Calculated properties

At the transition-state theory on r2SCAN+rVV10 (no better than guessing on published processes) level, the initial uptake of HfI4 after the inhibitor acetylacetone (enol) (100 Pa; a full layer wherever it stays) on bare W(110) versus amorphous SiO2 with 4.1 OH per nm² (precursor at 10 Pa) (remark: this method missed its lab check on sticking probabilities; first steps on ideal surfaces, not a film's selectivity; one patch of a glass that a learned potential made; the limits are for a further step that takes 1 s or no time; the reference surface relaxed to a lower form; the slab has a lower form; this approach missed its lab check on selectivity) shows a minimum log10 ratio of the uptake rate on W(110) to that on SiO₂ at 250 °C of -16.7, a minimum log10 ratio of the uptake rate on W(110) to that on SiO₂ at 350 °C of -16.8, a log10(uptake rate on W(110) / uptake rate on SiO₂) at 250 °C, upper limit of -15.5 and a log10(uptake rate on W(110) / uptake rate on SiO₂) at 350 °C, upper limit of -13.9.